First-principles data

Compound	System	Functional	Remark	Fermi contact hyperfine coupling of ²⁰⁹Bi [MHz]	b for ²⁰⁹Bi (A∥ = a + 2b) [MHz]
diamond cubic Si	bismuth–sulfur complex (Bi_Si–S_Si), charge 0, spin 1/2, about Cs symmetry, nucleus: Bi with 3 Si at 2.62 Å, part of the defect, 3.82 Å from the atom with the most spin	PBEsol on HSE06 geometries	probably depends on the cell's size; rough, as it's sensitive to the k-mesh; the isotropic part lacks core polarization	456	0.59